* pristine (111) facet of Cu, ordered monolayer of the carboxylic acid C11H5F17O2 (R-COOH → RCOO* + ½ H2, R = 1H,1H,2H,2H-perfluorodecyl), molecules packed at 2.6 per nm², 1 to a cell: r2SCAN+rVV10 on rev-vdW-DF2 geometries (remark: not checked against measurements) SAM formation energy per molecule vs the unfunctionalized surface and gas-phase precursor (negative if exothermic) -1.38 eV, work function of the bare surface 4.97 eV
* OH-terminated α-Al2O3(0001) with a bridging OH density of 15.3 nm⁻², ordered monolayer of the aminosilane C14H16F17NSi (O-H* + R-SiMe2(NMe2) → O-SiMe2R* + HNMe2, R = 1H,1H,2H,2H-perfluorodecyl), molecules packed at 2.56 per nm², 2 to a cell: rev-vdW-DF2 (remark: not checked against measurements) SAM formation energy per molecule vs the unfunctionalized surface and gas-phase precursor (negative if exothermic) -0.93 eV, energy change per unit area on reaction of the gas with the uncoated surface (negative if energy is released) -2.4 eV/nm²